Simulation summary

Calculations on the reaction O-H* + RuCpEt(CO)2 → O-Ru(C5H5)(CO)2* + C2H6 (RuCpEt(CO)2 = dicarbonyl(cyclopentadienyl)(ethyl)ruthenium) at a full inhibitor layer of acetic acid (bound by AcOH + OH* → C2H3O2* + H2O; 0.7 per nm²) on methylated a-SiO2 slab modeling SiOCH, bearing 2.8 Si-CH3 groups and 1.4 OH groups per nm² (1.45 nm² cell, gas at 10 Pa) with transition-state theory on ωB97M-V//r²SCAN+rVV10 (remark: not checked against measurements; one patch of a glass that a learned potential made; the slab may have a lower form; with estimated vibrations) yield a log10[k(250 °C)/s⁻¹] for the adsorbed precursor state reacting of -8.2.
With transition-state theory on ωB97M-V//r²SCAN+rVV10, we obtain for the reaction O-H* + MoO2Cl2 → O-MoO2Cl* + HCl at a full inhibitor layer of butylphosphonic acid (bound by BuPO3H2 + OH* → PC4H10O3* + H2O; 5.4 per nm²) on amorphous Al2O3 with 7.2 OH per nm² (1.11 nm² cell, gas at 10 Pa) (remark: not checked against measurements; from a constrained structure, not a true saddle; one patch of a glass that a learned potential made; the reference layer relaxed to a lower form; the slab has a lower form; with estimated vibrations) a log10[k(400 °C)/s⁻¹] for the adsorbed precursor state reacting of -27.6.